First-principles data

Calculations on TaScO₄ (Cmmm, orthorhombic) with PBE yield a lowest optical phonon at the zone centre (negative if imaginary) of -42.94 cm⁻¹ and a mean electronic relative permittivity of 5.281. With SevenNet-l3i5+D3(BJ) (machine-learned potential), we obtain for ordered AlSe₀.₅S₀.₅ (R3m, rhombohedral) a lowest optical phonon at the zone centre (negative if imaginary) of 58.63 cm⁻¹. With EAM (force field), we obtain for Co₂Cu (C2/m, monoclinic) a lowest optical phonon at the zone centre (negative if imaginary) of 121.4 cm⁻¹. Calculations on Fe₃OsB₄ (Pm, monoclinic) with PET-OMat-S (machine-learned potential) yield a lowest optical phonon at the zone centre (negative if imaginary) of 134.4 cm⁻¹. With GFN1-xTB (tight binding), we obtain for W3ReS6Se2 (P3m1) (remark: doubtful: it relaxed to a cell whose proportions differ from the given one's by over 8%) a lowest optical phonon at the zone centre (negative if imaginary) of 13.63 cm⁻¹. With MACE-MPA-0 (machine-learned potential), we obtain for AlGaPSb (P3m1, trigonal) a lowest optical phonon at the zone centre (negative if imaginary) of 65.75 cm⁻¹. Calculations on SnCSi2S8 (P3m1) with SevenNet-l3i5 (machine-learned potential) yield a lowest optical phonon at the zone centre (negative if imaginary) of -135.5 cm⁻¹. Calculations on Ga₂Cd₂O₅ (P3̄m1, trigonal) (pressurized to 2 GPa) with LDA yield a lowest optical phonon at the zone centre (negative if imaginary) of 55.40 cm⁻¹.